DFT results

Task: estimate the r²SCAN result for Mn1 P4 Si4 (P1).
Answer: elastic modulus c$_{24}$ 28.4 GPa, elastic modulus c$_{25}$ -20.3 GPa, elastic modulus c$_{26}$ -11.4 GPa, elastic modulus c$_{34}$ -14.1 GPa, elastic modulus c$_{35}$ 13.5 GPa and elastic modulus c$_{36}$ 2.7 GPa

Task: estimate the r²SCAN result for Zr3IrGa5 (P-62m).
Answer: DOS(E$_F$) 0.33 per eV per atom

Task: estimate the r²SCAN result for Gd2MgRhO6 (P21/c).
Answer: number of 5d electrons per gadolinium atom in filled states 1.2, occupied Gd 5d band center relative to the Fermi level -3.77 eV, number of 4f electrons per gadolinium atom in filled states 7.1, occupied Gd 4f band center relative to the Fermi level -3.38 eV, number of 4d electrons per rhodium atom in filled states 7.0 and occupied Rh 4d band center relative to the Fermi level -3.38 eV

Q: What does r²SCAN give for Ca2Mg3Ga2 (C2/m)?
A: The shear modulus is 24.1 GPa, the Young's modulus (Y) is 60.1 GPa, the lateral contraction ratio ν is 0.25, the mass density is 2.84 g cm⁻³, the B is 39.6 GPa and the elastic anisotropy index Aᵁ is 0.72.

Task: estimate the r²SCAN result for F6 Na1 Rb2 Rh1 (Fm-3m).
Answer: r2SCAN-calculated gap in the absence of spin-orbit effects 2.60 eV

Task: estimate the HSE result for the lutetium plutonium selenide LuPuSe$_2$ (R-3m).
Answer: computed energy band gap 0.00 eV

Task: estimate the r²SCAN result for AmPd$_2$ intermetallic (Fd-3m).
Answer: L* value 80, a* coordinate in CIELAB color space -2, yellowness (b*) 2 and CIELAB chroma C* 3

Q: What does r2SCAN+rVV10 give for alpha-RhBi$_4$?
A: The elastic modulus c$_{11}$ is 56.6 GPa, the elastic modulus c$_{12}$ is 41.3 GPa and the elastic modulus c$_{44}$ is 24.0 GPa.

Task: estimate the r²SCAN result for neptunium-237 Mössbauer spectra of cesium neptunium oxide CsNpO$_4$ (P2$_1$/c).
Answer: site-averaged isomer shift δ$_{IS}$ (rel. to NpAl$_2$) -76 mm/s

Task: estimate the r2SCAN+rVV10 result for the lanthanum indium telluride LaIn$_3$Te$_4$ (R-3m).
Answer: average interband dielectric loss factor ε″ over the 800–2500 nm band 16

Task: estimate the r²SCAN result for ZrMo$_5$ intermetallic (C2/m).
Answer: L* value 82, a* coordinate in CIELAB color space -1, yellowness (b*) 2 and CIELAB chroma C* 2

Task: estimate the r²SCAN result for WRu$_6$Al$_5$ intermetallic (Cmmm).
Answer: elastic modulus c$_{11}$ 419 GPa, elastic modulus c$_{12}$ 149 GPa, elastic modulus c$_{13}$ 156 GPa, elastic modulus c$_{22}$ 412 GPa, elastic modulus c$_{23}$ 161 GPa and elastic modulus c$_{33}$ 403 GPa

Q: What does r²SCAN give for the radium indium oxide RaIn$_2$O$_4$ (P2$_1$/m)?
A: The Bader partial charge averaged over Ra sites is 1.61 e, the Bader partial charge averaged over In sites is 1.90 e and the Bader partial charge averaged over O sites is -1.35 e.

Q: What does r2SCAN+rVV10 give for I2 La4 S1 Si1 (P2/m)?
A: The density of states at the Fermi energy including spin-orbit interaction is 0.39 per eV per atom.

Q: What does r²SCAN give for Ti4NbIn5 (P4/mmm)?
A: The number of 5p electrons per indium atom in filled states is 2.4 and the occupied In 5p band center relative to the Fermi level is -3.20 eV.

Task: estimate the r²SCAN result for ScTa2NbC4 (P2/m).
Answer: shear modulus 215 GPa, Young's modulus (Y) 516 GPa, lateral contraction ratio ν 0.20, mass density 10 g cm⁻³, B 287 GPa and elastic anisotropy index Aᵁ 0.08